DFT-PBEsol run on tetragonal perovskite BaTiO₃ finished: energy relative to the Amm2 structure = 1.00 meV/atom
SevenNet-l3i5 (machine-learned potential) run on BaSrZr2O6 (space group Amm2), started as Cm finished: energy relative to the Amm2 structure = 0.00 meV/atom
PBE+U run on SrTiO3 (space group P4mm) (remark: doubtful: it includes the strain energy of another functional's geometry) finished: energy relative to the Amm2 structure = 0.27 meV/atom
revPBE run on CoFe (space group Cmmm) (remark: doubtful: it includes the strain energy of another functional's geometry) finished: energy relative to the Amm2 structure = 0.56 meV/atom